Computed values

ordered BiTeI0.5Cl0.5 [P3m1] was studied in HSE06+D3, where its atomic volume equals 36.3 Å^3/atom.

Hf2Nb2WC5 [R3m] (+0.8% biaxial strain in the (0001) plane) was studied in r2SCAN, where its atomic volume equals 11.6 Å^3/atom.

Within r2SCAN, Al3 In4 Sb7 [R3m] (+1.5% biaxial strain in the (0001) plane) is found to have an atomic volume of 33.4 Å^3/atom.

C5 Hf3 In2 N1 Y1 [P1] was studied in r2SCAN, where its E_form equals -0.33 eV per atom.